Calculated properties

Formula & Space group & Case & Method & Remark & Result & expt. \\
\hline
KBr2Cl & P2/m & gap: HSE06, wavelength: 589, thickness: 500 & r²SCAN+rVV10 & - & calculated Kane energy E$_P$ of the lowest direct interband transition 0.00 eV & - \\
trigonal rubidium scandium double tungstate & P$\bar{3}$m1 & - & r2SCAN & - & density 4.68 g/cm^3; decomposition energy ΔE$_d$ (compound minus competing phases) 6 meV per atom; E$_{coh}$ per atom 6.31 eV per atom & - \\
tetragonal BaPd$_2$P$_2$ & P4/mmm & - & r2SCAN & - & plasma energy ħω_p (r2SCAN) 4.47 eV; 300 K resistivity of 8-nm-wide square nanowires calculated with the r²SCAN functional 27.9 uOhm cm; electrical resistivity due to phonon scattering at 77 K, calculated with Ziman's formula and the r2SCAN functional 2.81 uOhm cm; temperature coefficient of the phonon-limited resistivity at 300 K in r2SCAN 0.37 % per K; Drude momentum relaxation time at T = 300 K calculated with r²SCAN 14.0 fs; r2SCAN electrical resistivity anisotropy ratio (max/min) 2.58 & - \\
tetragonal ScZr & P4/mmm & - & PBEsol & - & volume 22.5 Å³ per atom & - \\
Rb3NaGe4 & Cmcm & temperature: 800 & PET-MAD, by classical dynamics at 300 K & - & linear thermal expansion coefficient at 300 K from molecular dynamics with a universal interatomic potential 42.3 ppm/K & - \\
monoclinic Mn$_2$ZnAs$_2$ & Cm & - & HSE06 & - & calculated minimum vertical gap between the valence and conduction bands 1.12 eV & - \\
monoclinic Cs$_2$MoO$_2$S$_2$ & C2/c & - & r²SCAN+rVV10 & without LO-TO splitting & ω$_{max}$(Γ) 887 cm-1 & - \\
rhombohedral La$_2$H$_5$ & R$\bar{3}$m & - & r²SCAN+rVV10 & - & calculated VBM–CBM gap 0.00 eV & - \\
monoclinic ZrIBr & C2/m & - & r²SCAN+rVV10 & - & volume 28.9 Å³ per atom & - \\
BaI2 & P-3m1 & - & r²SCAN+rVV10 & - & E$_f$ -1.99 eV per atom & BaI2 (PbCl2 type, Pnma): formation enthalpy -605 kJ/mol \\
BiI2Br & C2/m & - & perturbation theory for the dielectric response (r²SCAN) & - & high-frequency dielectric constant ε$_∞$ used in the polaron model 6.11 & - \\
CaPdAl & Cmcm & - & r2SCAN & - & lowest Drude plasma frequency in any crystal direction 3.05 eV; largest plasma energy ħω_p along any direction 6.81 eV; rms Fermi velocity 7.05 10⁵ m/s; bulk resistivity times mean free path, ρ$_{0λ}$ 14.3 10⁻¹⁶ Ω m²; product of bulk resistivity and mean free path along the most favourable axis 9.0 10⁻¹⁶ Ω m²; ρλ along the worst axis 31.6 10⁻¹⁶ Ω m² & - \\
Pb2TmSbO6 & C2/c & - & r2SCAN & - & volume 14.1 Å³ per atom & - \\
rhombohedral PdGe$_2$Se$_2$ & R$\bar{3}$ & - & r²SCAN+rVV10 & - & density 6.32 g/cm^3; decomposition energy ΔE$_d$ (compound minus competing phases) 70 meV per atom; E$_{coh}$ per atom 3.89 eV per atom; total DOS at the Fermi energy 0.14 per eV per atom & - \\
LaIn3 & Pm-3m & - & r2SCAN & - & E$_f$ -0.59 eV per atom & formation enthalpy -49.94 kcal/mol (AuCu3 type, 298 K, DTA) \\
trigonal Hf$_4$NiP$_2$Te$_2$ & P$\bar{3}$m1 & - & r²SCAN+rVV10, for the best-conducting or the mean polarisation & - & lowest plasmon energy for the most conductive or the average polarisation 18.73 eV & - \\